Computed values

DFT-HSE06 predicts that an interstitial vanadium atom in diamond cubic Si (charge 0, spin 5/2, about Td symmetry, nucleus: Si with 4 Si at 2.31 to 2.35 Å, 4.8 Å from the atom with the most spin, mean of 4 alike) (remark: the ground state is unsure) has a net spin on the atom (in its Voronoi cell) of 0.018 electrons, a net s spin on the atom (in its PAW sphere) of 0.001 electrons, a net p spin on the atom (in its PAW sphere) of -0.006 electrons and a net d spin on the atom (in its PAW sphere) of 0.005 electrons.